Calculated properties

* TiZrGeSi3 (space group C222): GGA-PBEsol volume 15 Å^3/atom
* CaAg (space group Cmcm): LDA density of states within about 0.2 eV of the Fermi energy 0.589 states/eV per atom, average Fermi velocity 5.343 10⁵ m/s